{"formula": "La2IrPd3In2", "sg": "P3m1, No. 156", "case": "193Ir Mössbauer spectroscopy", "xc": "r²SCAN", "nuclear quadrupole splitting of Ir [mm/s]": 2.02, "Vzz at the Ir nucleus [×10²¹ V/m²]": 13.1, "EFG asymmetry (Ir)": 0.00}
{"formula": "RbNiIrCl6", "sg": "P312, No. 149", "case": "193Ir Mössbauer spectroscopy", "xc": "r2SCAN+rVV10", "nuclear quadrupole splitting of Ir [mm/s]": 0.30, "Vzz at the Ir nucleus [×10²¹ V/m²]": 1.94, "EFG asymmetry (Ir)": 0.00}
{"formula": "La4IrIn2", "sg": "C2/m, No. 12", "case": "193Ir Mössbauer spectroscopy", "xc": "r²SCAN", "nuclear quadrupole splitting of Ir [mm/s]": 5.55, "Vzz at the Ir nucleus [×10²¹ V/m²]": 35.8, "EFG asymmetry (Ir)": 0.17}
{"formula": "CuAu2Zn", "sg": "P4/mmm, No. 123", "case": "197Au Mössbauer spectroscopy", "xc": "r²SCAN", "nuclear quadrupole splitting of Au [mm/s]": -0.32, "Vzz at the Au nucleus [×10²¹ V/m²]": -3.03, "EFG asymmetry (Au)": 0.00}